First-principles data

Ga-Zn-O in the amorphous phase (Ga:Zn at. ratio 2:1), Ga atom (neighbours O at 1.86, 1.87, 1.89 and 2.18 Å; H at 1.72 Å; nearest metal Ga at 2.87 Å; 1.72 Å from the defect) at an O vacancy holding one H (charge -1; as H on metal; the missing O was bonded to 2 Ga and 1 Zn; nearest metals Ga at 1.8 Å, Ga at 1.9 Å, Ga at 3.1 Å, Ga at 3.1 Å and Zn at 3.3 Å)
functional: HSE06 on r2SCAN geometries
remark: such values missed their lab check; a learned potential made the glass; metals trap two of the electrons
quadrupole coupling C_Q of ⁷¹Ga: 14.4 MHz
field-gradient asymmetry η: 0.24

Ga-Zn-O in the amorphous phase (Ga:Zn at. ratio 1:2), Ga atom (bonded to 4 O at 1.82 to 1.95 Å), defect-free quenched configuration #6
functional: HSE06 on r2SCAN geometries
remark: such values missed their lab check; a learned potential made the glass
quadrupole coupling C_Q of ⁷¹Ga: 22.4 MHz